DFT results

Q: What does HSE06 (relaxed in HSE06) give for interstitial F in amorphous InGaZnO4 (cooled at 3 K/ps) (at a site where it rests at charge -1 as a fluoride ion, with F bonded to In at 2.17 Å, In at 2.23 Å, Zn at 2.47 Å, Fermi level at the conduction band minimum, against ½F2) (remark: a learned potential made the glass; not checked against measurements; one site in one model)?
A: The formation energy in charge state -1 is -2.95 eV.

Task: estimate the r2SCAN+rVV10//rev-vdW-DF2 result for SiCl2N(CH3)2* on TiSi2(131) (C54 phase, Si/Ti termination, cell with a < b < c) (remark: the same calculation in rev-vdW-DF2 missed its lab check; some starts fell apart, so it may be short-lived).
Answer: formation energy w.r.t. CH4(g), NH3(g), SiH4(g), HCl(g) and H2(g) -2.28 eV

Q: What does r2SCAN+rVV10//rev-vdW-DF2 give for Mo(CH3NCH2)(N(CH3)2)3 adsorbed on Mo/N-terminated β-Mo2N(001) (remark: the same calculation in rev-vdW-DF2 missed its lab check)?
A: The formation energy referenced to solid Mo and gas-phase CH4, NH3 and H2 is 5.59 eV.

Q: What does r2SCAN+rVV10//rev-vdW-DF2 give for CH3CH2CH on the (321) surface of molybdenum (remark: the same calculation in rev-vdW-DF2 missed its lab check)?
A: The formation energy with CH4(g) and H2(g) as reference states is 1.43 eV.

Q: What does optB88-vdW//rev-vdW-DF2 give for CH2NCH on Si-terminated TaSi2(10-12) (remark: the same calculation in rev-vdW-DF2 missed its lab check; the surface itself rearranges)?
A: The ΔEf (vs. CH4(g), NH3(g), H2(g)) is 1.83 eV.

Task: estimate the rev-vdW-DF2 result for cyclo[C(O)CCHCHCH] adsorbed on Cu(111) (remark: this method missed its lab check).
Answer: ΔEf (vs. H2O(g), CH4(g), H2(g)) 7.41 eV

Task: estimate the RPBE//rev-vdW-DF2 result for an AlI2 adsorbate on Al-terminated RuAl(100) bearing 20.5 O atoms nm⁻² (supercell area of 1.07 nm²) (remark: the same calculation in rev-vdW-DF2 missed its lab check on clean surfaces; the surface itself rearranges; the layer rearranges into a lower form than its reference; may include a further rebuilding of the surface).
Answer: formation energy E_f with respect to solid aluminum and gaseous HI and H2 -4.50 eV and shift in adsorption energy vs. the clean surface (positive if weaker) -1.91 eV

Task: estimate the rev-vdW-DF2 result for CH2NCC(ads) on NiSi(111) with Ni/Si termination (remark: this method missed its lab check).
Answer: ΔEf (vs. CH4(g), NH3(g), H2(g)) 4.51 eV

Q: What does HSE06 (relaxed in HSE06) give for an interstitial N2 molecule in 1:2:1 amorphous In-Ga-Zn oxide (ratio In:Ga:Zn) (next to a cavity, relaxed structure at charge 0: N2 molecule bound to In through one N at 2.50 Å, other N not metal-bound, EF at CBM, vs. N2(g)) (remark: a learned potential made the glass; not checked against measurements; without dispersion; one site in one model)?
A: The formation energy in charge state 0 is 0.79 eV.

Q: What does DD-PBE0 give for nitrogen incorporated in place of oxygen in an amorphous In-Zn-O network (In-to-Zn ratio of 1 to 1) (O site initially coordinated by four In (2.08, 2.09, 2.26, 2.33 Å), Fermi level at the CBM, chemical potentials from ½N2 and ½O2) (remark: a learned potential made the glass; not checked against measurements, and a related check on crystals missed; one site in one model)?
A: The formation energy in charge state +1 is 6.14 eV.

Task: estimate the optB88-vdW//rev-vdW-DF2 result for Ti(cyclo[CCHCHCHCH]) adsorbed on N/Ti-terminated TiN(100) (remark: the same calculation in rev-vdW-DF2 missed its lab check).
Answer: formation energy E_f with respect to solid titanium and gaseous CH4 and H2 5.77 eV

Task: estimate the rev-vdW-DF2 result for CCHCHCC adsorbed on Al/Ir-terminated IrAl(110) (remark: this method missed its lab check).
Answer: formation energy with CH4(g) and H2(g) as reference states 6.95 eV